When the surface reaction C2H5_ads → CH3_ads + CH2_ads over Rh(211) is calculated with harmonic transition-state theory on optB88-vdW//rev-vdW-DF2 (remark: the same calculation in rev-vdW-DF2 missed its lab check on barriers), the log10 k_f(200 °C) in s⁻¹ is 3.0, the log10 k_f(300 °C) in s⁻¹ is 4.7, the log10 k_f(400 °C) in s⁻¹ is 6.0 and the lg(k_rev/s⁻¹) at 300 °C, site-normalised, unit coverages is 3.5.

We ran harmonic transition-state theory on rev-vdW-DF2 on the reaction SiH3N(CH3)2* → N(CH3)2* + SiH3* on Si-terminated IrSi(011) (axes b < a < c) precovered with 3.8 PF3 per nm² (1.57 nm² cell) (remark: this method missed its lab check on clean surfaces' barriers; only an estimate, as no saddle converged; may be too fast, as any rise to the separated fragments isn't counted) and found that its log10 k_f(200 °C) in s⁻¹ is -2.0, its log10 k_f(300 °C) in s⁻¹ is 0.6, its log10 k_f(400 °C) in s⁻¹ is 2.5 and its log10 of the reactive sticking probability at 300 °C, assuming no blocking by the layer is -12.8.

When the reaction cyclo[CH(SiH2)CHCHCHCH]* → cyclo[CH(SiH)CHCHCHCH]* + H* on Si-terminated PtSi(011) (axes b < a < c) is calculated with harmonic transition-state theory on rev-vdW-DF2 (remark: this method missed its lab check on barriers; the barrier may be too low, as DFT didn't follow the whole path), the log10 k_f(200 °C) in s⁻¹ is 5.8, the log10 k_f(300 °C) in s⁻¹ is 7.1, the log10 k_f(400 °C) in s⁻¹ is 8.0 and the lg(k_rev/s⁻¹) at 300 °C, site-normalised, unit coverages is 5.2.

We ran harmonic transition-state theory on optB88-vdW//rev-vdW-DF2 on the surface reaction CHCCCCH_ads → CHCCC_ads + CH_ads over Mo(110) (remark: the same calculation in rev-vdW-DF2 missed its lab check on barriers) and found that its log10 k_f(200 °C) in s⁻¹ is 8.2, its log10 k_f(300 °C) in s⁻¹ is 9.1, its log10 k_f(400 °C) in s⁻¹ is 9.7 and its lg(k_rev/s⁻¹) at 300 °C, site-normalised, unit coverages is 1.7.

When Mo(NH)F* + H* → Mo(NH)* + HF* on the Mo/N-terminated β-Mo2N(001) surface is calculated with harmonic transition-state theory on rev-vdW-DF2 (remark: this method missed its lab check on barriers; the barrier may be far too high, as the path may not begin at the reactant's lowest pose), the 200 °C forward rate constant per site at unit coverages, log10(k/s⁻¹) is -16.8, the 300 °C forward rate constant per site at unit coverages, log10(k/s⁻¹) is -11.4 and the 400 °C forward rate constant per site at unit coverages, log10(k/s⁻¹) is -7.6.

We ran harmonic transition-state theory on RPBE//rev-vdW-DF2 on the reaction cyclo[CCHCHCHCH]* → CHCHCHCCH* on Si-terminated MnP-type RhSi(011) (axes b < a < c) and found that its log10 k_f(200 °C) in s⁻¹ is -0.8, its log10 k_f(300 °C) in s⁻¹ is 1.6, its log10 k_f(400 °C) in s⁻¹ is 3.3 and its log10(k_−1/s⁻¹), reverse step, T = 300 °C is 8.8.

When the surface step Nb(CH3)3Cl2* + SiI3* → Nb(CH3)3Cl* + SiClI3* on the silicon-terminated (10-12) face of NbSi2 is calculated with harmonic transition-state theory on r2SCAN+rVV10//rev-vdW-DF2 (remark: the same calculation in rev-vdW-DF2 missed its lab check on barriers; only an estimate, as no saddle converged), the 200 °C forward rate constant per site at unit coverages, log10(k/s⁻¹) is 1.9, the 300 °C forward rate constant per site at unit coverages, log10(k/s⁻¹) is 4.4, the 400 °C forward rate constant per site at unit coverages, log10(k/s⁻¹) is 6.1 and the lg(k_rev/s⁻¹) at 300 °C, site-normalised, unit coverages is 8.5.

When C–O bond scission in CO* to give C* + O* on the Ru(0001) surface precovered with 9.8 CO/nm² (supercell area of 1.02 nm²) is calculated with harmonic transition-state theory on r2SCAN+rVV10//rev-vdW-DF2 (remark: the same calculation in rev-vdW-DF2 missed its lab check on clean surfaces' barriers), the log10 k_f(200 °C) in s⁻¹ is -13.6, the log10 k_f(300 °C) in s⁻¹ is -9.1, the log10 k_f(400 °C) in s⁻¹ is -5.9, the lg(k_rev/s⁻¹) at 300 °C, site-normalised, unit coverages is -5.0 and the log10 of the reactive sticking probability at 300 °C, assuming no blocking by the layer is -9.4.

We ran harmonic transition-state theory on optB88-vdW//rev-vdW-DF2 on SiBrCl3_ad → SiCl3_ad + Br_ad on TiSi2(021) (C49 phase, Si termination, axes b > c > a) (remark: the same calculation in rev-vdW-DF2 missed its lab check on barriers; the saddle is mainly another motion than the bond's breaking) and found that its log10 k_f(200 °C) in s⁻¹ is 6.8, its log10 k_f(300 °C) in s⁻¹ is 7.8, its log10 k_f(400 °C) in s⁻¹ is 8.5, its lg(k_rev/s⁻¹) at 300 °C, site-normalised, unit coverages is -3.4 and its common logarithm of the reaction probability per molecule striking the surface from the gas at 300 °C is -4.9.

When the bond scission of adsorbed HCOOH that gives COOH* and H* on iridium (111) is calculated with harmonic transition-state theory on r2SCAN+rVV10//rev-vdW-DF2 (remark: the same calculation in rev-vdW-DF2 missed its lab check on barriers), the log10 k_f(200 °C) in s⁻¹ is 5.9, the log10 k_f(300 °C) in s⁻¹ is 7.0, the log10 k_f(400 °C) in s⁻¹ is 7.7, the lg(k_rev/s⁻¹) at 300 °C, site-normalised, unit coverages is -0.7 and the common logarithm of the reaction probability per molecule striking the surface from the gas at 300 °C is -1.5.

When the reaction Al(MeCp)I* → AlI* + (MeCp)* on Al/Sc-terminated Al3Sc(111) is calculated with harmonic transition-state theory on RPBE//rev-vdW-DF2 (remark: an adsorbate has partly split), the log10 k_f(200 °C) in s⁻¹ is 8.4, the log10 k_f(300 °C) in s⁻¹ is 9.0 and the log10 k_f(400 °C) in s⁻¹ is 9.5.

We ran harmonic transition-state theory on rev-vdW-DF2 on the reaction SiH3SiH2SiH2* → SiH3SiH2* + SiH2* on Si-terminated TaSi2(10-12) (remark: this method missed its lab check on barriers) and found that its log10 k_f(200 °C) in s⁻¹ is 7.5, its log10 k_f(300 °C) in s⁻¹ is 8.5, its log10 k_f(400 °C) in s⁻¹ is 9.2 and its lg(k_rev/s⁻¹) at 300 °C, site-normalised, unit coverages is 2.7.

We ran harmonic transition-state theory on optB88-vdW//rev-vdW-DF2 on the reaction Al(CH3CH(CH3)O)* → Al* + CH3CH(CH3)O* on Al-terminated γ-TiAl(110) (remark: the same calculation in rev-vdW-DF2 missed its lab check on barriers; the saddle has no imaginary mode on a rigid slab) and found that its log10 k_f(200 °C) in s⁻¹ is 4.4, its log10 k_f(300 °C) in s⁻¹ is 5.7, its log10 k_f(400 °C) in s⁻¹ is 6.6 and its lg(k_rev/s⁻¹) at 300 °C, site-normalised, unit coverages is 9.3.

When the surface reaction Al(CH3)(ads) + H(ads) → Al(ads) + CH4(ads) on Al-terminated Al3Ti(110) is calculated with harmonic transition-state theory on optB88-vdW//rev-vdW-DF2 (remark: the same calculation in rev-vdW-DF2 missed its lab check on barriers; a lower path, on which other bonds change too, may exist), the 200 °C forward rate constant per site at unit coverages, log10(k/s⁻¹) is -7.1, the 300 °C forward rate constant per site at unit coverages, log10(k/s⁻¹) is -3.6, the 400 °C forward rate constant per site at unit coverages, log10(k/s⁻¹) is -1.2 and the lg(k_rev/s⁻¹) at 300 °C, site-normalised, unit coverages is -4.3.

When Al(CH3CH(CH2)CH3)F2* → AlF2* + CH3CH(CH2)CH3* on the Al-terminated RuAl(100) surface is calculated with harmonic transition-state theory on optB88-vdW//rev-vdW-DF2 (remark: the same calculation in rev-vdW-DF2 missed its lab check on barriers), the log10 k_f(200 °C) in s⁻¹ is 1.9, the log10 k_f(300 °C) in s⁻¹ is 3.9, the log10 k_f(400 °C) in s⁻¹ is 5.3, the lg(k_rev/s⁻¹) at 300 °C, site-normalised, unit coverages is 9.3 and the common logarithm of the reaction probability per molecule striking the surface from the gas at 300 °C is 0.0.

We ran harmonic transition-state theory on rev-vdW-DF2 on the reaction W(CH3C(CH2)(CH3)N)((CH3)3CN)(N(CH3)2)2* → W((CH3)3CN)(N(CH3)2)2* + CH3C(CH2)(CH3)N* on W(110) (remark: this method missed its lab check on barriers; no saddle, as the path falls straight to the products) and found that its log10 k_f(200 °C) in s⁻¹ is 9.7, its log10 k_f(300 °C) in s⁻¹ is 10.3, its log10 k_f(400 °C) in s⁻¹ is 10.7 and its lg(k_rev/s⁻¹) at 300 °C, site-normalised, unit coverages is -2.5.